[r2SCAN+rVV10] Mg-Zr co-doped wurtzite GaN with 16.7% Mg and 16.7% Zr on the cation sites, film orientation (0001), biaxial strain -2%, one Ga32Mg8Zr8N48 SQS, switching path: uniform, via layered hexagonal: VTS per cation = 23.00 Å3, c/a (TS) = 1.589, calculated band gap (at the transition state) = 2.0 eV
[r2SCAN+rVV10] Y/H co-substituted tetragonal ZrO2 of space group P42/nmc, with Y on 3.12% of cation sites and H on 1.56% of anion sites, fully relaxed Zr31YO63H supercell, one special quasi-random structure: average volume per cation = 33.67 Å3
[r2SCAN+rVV10] layered hexagonal phase of ZnO with a calcium cation fraction of 41.7%, constrained to stay flat, fully relaxed Zn28Ca20O48 supercell, one special quasi-random structure: average volume per cation = 26.41 Å3, c/a axial ratio = 1.267
[r2SCAN+rVV10] Mg-Hf co-doped wurtzite GaN with 16.7% Mg and 16.7% Hf on the cation sites, film orientation (0001), biaxial strain 0%, one Ga32Mg8Hf8N48 SQS, switching path: uniform, via layered hexagonal: VTS per cation = 22.68 Å3, c/a (TS) = 1.487, calculated band gap (at the transition state) = 2.0 eV
[r2SCAN+rVV10] calcium-doped HfO2, antipolar orthorhombic phase (Pbca), 6.25% of cation sites doped, 3.12% of oxygen sites vacant as compensation, in-plane cell vectors of the polar phase's (001) plane scaled by 0% biaxial strain, own orientation of lowest energy, one special quasi-random Hf30Ca2O62 cell: average volume per cation = 33.40 Å3, σ∥ (mean in-plane stress, tensile positive) = 1.5 GPa
[r2SCAN+rVV10] Zn-doped polar orthorhombic ZrO2 (Pca2₁) with Zn on 3.12% of cation sites and charge-compensating vacancies on 1.56% of O sites, ε = -2% (biaxial), (001) film, Zr31ZnO63 SQS supercell, uniform P reversal, oxygen moving across the cation planes via a Pbcm structure: VTS per cation = 32.67 Å3, calculated band gap (at the transition state) = 3.8 eV
[r2SCAN+rVV10] Y-doped polar orthorhombic ZrO2 (Pca2₁) with Y on 12.5% of cation sites and charge-compensating vacancies on 3.12% of O sites, (001) film, equibiaxial strain -2%, one SQS realization, cell contents Zr28Y4O62 (remark: a more distorted form of the stress-free polar phase is lower): average volume per cation = 33.81 Å3, d_polar, anion average, referenced to fluorite sites = 0.237 Å, σ∥ (mean in-plane stress, tensile positive) = -8.8 GPa
[r2SCAN+rVV10] polar orthorhombic (Pca21) HfO2 with uncompensated vacancies on 3.12% of the O sites, (001) film at -2% biaxial strain, Hf32O62 cell, lowest unconstrained path found for polarization reversal in 32 formula units: VTS per cation = 32.10 Å3, calculated band gap (at the transition state) = 1.7 eV